Computed values

## ZnCrPa$_{2}$O$_{8}$ (C2/m, no. 12)
r²SCAN shifted to the HSE06 gap results
theoretical E$_{onset}$ − E$_{g}$: 0.12 eV
direct absorption onset at α = 10 μm⁻¹: 3.16 eV
direct optical absorption coefficient α at λ = 589 nm: 0.00 per μm
ideal solar conversion efficiency of a 0.5 micron thick PV cell without phonon-assisted absorption: 10.7 %

## CsLaGeSe$_{4}$ (P2$_{1}$, no. 4)
r²SCAN+rVV10 results
zz component of the Cs electric-field-gradient tensor in its principal axis system: 5.45 ×10²¹ V/m²
EFG asymmetry parameter η at the Cs site: 0.41
unsigned quadrupole coupling constant (QCC) of Cs: 0.452 MHz
Cs NQR frequency ν$_{NQR}$ (highest line): 0.095 MHz
zz component of the La electric-field-gradient tensor in its principal axis system: -6.66 ×10²¹ V/m²
EFG asymmetry parameter η at the La site: 0.37

## Sc$_{4}$RuIr$_{2}$Sn (R$\bar{3}$m, no. 166), 193Ir Mössbauer parameters
DFT (r2SCAN) results
δ$_{IS}$ (Ir, rel. to Ir metal): 1.23 mm/s

## CaMg2Cu3 (P63/mmc)
DFT (r2SCAN) results
cell volume per atom: 18.0 Å^3/atom